First-principles data

When PH<sub>3</sub> adsorbed on the Ir(111)(2×2)-O surface with O in fcc hollows at 1/4 ML (coverage 0.98 per nm², intact) is calculated with RPBE (remark: at best metastable, as a reacted form is lower in r2SCAN+rVV10), the shortest P(adsorbate)-Ir(surface) bond length is 2.27 Å.